Crystal	Space group	Method	Result
Si3C2Ge	C2221	PET-OMat-S (machine-learned potential)	softest optical mode frequency at q = 0 (negative if unstable) 147.9 cm-1
ordered Cd0.2Zn0.8S	I-4m2, no. 119	Stillinger-Weber (force field)	softest optical mode frequency at q = 0 (negative if unstable) 55.95 cm-1
AgCuAl	I4mm, no. 107	MACE-MPA-0 (machine-learned potential)	softest optical mode frequency at q = 0 (negative if unstable) 123.8 cm-1
Mg2AsI	R3m, no. 160	DFT-PBEsol	softest optical mode frequency at q = 0 (negative if unstable) 39.82 cm-1
ordered SbSBr0.5I0.5	Pmn2_1, no. 31	PBE+D3(BJ)	softest optical mode frequency at q = 0 (negative if unstable) 31.05 cm-1; orientationally averaged electronic relative permittivity εr,∞ 9.908; isotropically averaged refractive index n(λ → ∞) 3.148
Ru3Rh	Pmmn	SevenNet-l3i5 (machine-learned potential)	softest optical mode frequency at q = 0 (negative if unstable) 65.20 cm-1
Au2Cu3	C2/m, no. 12	PET-OMat-S (machine-learned potential)	softest optical mode frequency at q = 0 (negative if unstable) 65.05 cm-1
CoCu2	P-3m1, no. 164	DFT-PBEsol	softest optical mode frequency at q = 0 (negative if unstable) 106.9 cm-1
BiSbSe3	R3m	PET-OMat-S+D3(BJ) (machine-learned potential)	softest optical mode frequency at q = 0 (negative if unstable) 47.74 cm-1
MoCrSiGe	P2_1, no. 4	MACE-MPA-0 (machine-learned potential)	softest optical mode frequency at q = 0 (negative if unstable) 106.1 cm-1
ordered Ge0.5SiSn0.5C	P3m1, no. 156	PET-OMat-S (machine-learned potential)	softest optical mode frequency at q = 0 (negative if unstable) 77.17 cm-1
CaMgC4	Cm, no. 8	DFT-PBE	softest optical mode frequency at q = 0 (negative if unstable) 107.9 cm-1; orientationally averaged electronic relative permittivity εr,∞ 4.186